HSE06 at r2SCAN's lattice predicts that C_{i} in silicon-I (Cs-symmetric defect, net charge -1) has an average C–Si bond length (3 bonds of the defect C, 64-site supercell, single k-point) of 1.782 Å.